{"compound": "3.0×10²¹ cm⁻³ P-doped SiC (polytype 4H, P63mc, Si-site dopant fraction 6.25%)", "system": "dopants: neutral and periodic, site: quasi-cubic, neighbors: 4 C, lattice: undoped r2SCAN, site symmetry: 3m, SOC: off", "method": "DFT-r2SCAN", "remark": "the same calculation in HSE06 missed its lab check; another form is close in energy, and other methods may prefer it", "calculated ΔE_g (undoped host, same electron density, jellium background) [eV]": -0.027, "optical mass m_opt with the donors replaced by host atoms and jellium at the same free-electron count [mₑ]": 0.508, "unscreened plasma frequency of the undoped host with the same number of electrons in a jellium background [eV]": 2.87}
{"compound": "silicon nitride wet-etch step in which water, aided by H3PO4, cleaves the Si-N bond of the model cluster Si(NH2)3-NHSi(NH2)3 in aqueous solution", "system": "associative alternative to the lowest reaction path identified, at 1 M etchant with 3 more explicit waters", "method": "ωB97M-V/SMD//B3LYP-D4", "remark": "this method missed its lab check; ωB97M-V's Si-N barriers are far below those from measured etch rates", "overall free-energy barrier ΔG‡ (25 °C, largest climb from the reactants or any earlier minimum) [kJ/mol]": 41.3}